When an O atom (bonded to 2 In, 1 Ga and 1 Zn; 3.06 Å from the defect) at interstitial H (charge -1; as a hydroxyl; nearest metals Zn at 2.5 Å, In at 2.6 Å, Zn at 2.6 Å, In at 3.0 Å and Zn at 3.0 Å) in InGaZnO4 in a low-density amorphous state at 4.75 g/cm³ is calculated with LAK on r2SCAN geometries (remark: such values missed their lab check; a learned potential made the glass; it may ionize in a larger cell; metals trap two of the electrons, and in HSE06 such forms are almost never as stable as charge +1), the quadrupole coupling C_Q of ¹⁷O is -2.36 MHz.